{"compound": "GaN", "system": "Al_Ga-Nᵢ associate, charge +1, spin 1, about Cs symmetry, nucleus: Ga with 4 N at 1.92 to 1.95 Å, 4.56 Å from the atom with the most spin, mean of 2 alike", "method": "HSE06 hybrid DFT", "⁶⁹Ga quadrupolar coupling constant CQ [MHz]": -7.21, "EFG asymmetry parameter η": 0.25, "Voronoi atomic spin population ρ [electrons]": 0.003, "s contribution to the site's PAW-sphere spin magnetisation [electrons]": 0.001, "integrated p spin density inside the atomic PAW sphere [electrons]": 0.002, "d contribution to the site's PAW-sphere spin magnetisation [electrons]": 0.001}